Crystal  Symmetry  System  Functional  Work function φ [eV]  observed
Ca2Hg(101) surface  #62  -  r2SCAN  2.97  -
Ti3N2(11-23) surface  #167  -  r2SCAN  3.92  -
Y2Ga7(10-11) surface  #164  -  r2SCAN  4.27  -
Heusler Fe2VSi(110) surface  -  -  r2SCAN  4.63  -
CaZr2Ir2  I4/mmm  (103) surface  r2SCAN  3.16  -
YFe4Si2  Pnnm  (211) surface  r2SCAN  3.98  -
Ti6Ge2C(01-12) surface  #164  -  r2SCAN  4.01  -
CaBi2(010) surface  #63  -  r2SCAN+rVV10  3.56  -
Hf2TiN2  Immm  (130) surface  r2SCAN  2.97  -
VPd2(001) surface  #71  -  r2SCAN  4.67  -
Mo2N  I41/amd  (100) surface  r2SCAN  3.96  Mo2N (phase not stated): work function = 5.33 eV
TiCuSiAs  P4/nmm  (112) surface  r2SCAN  4.61  -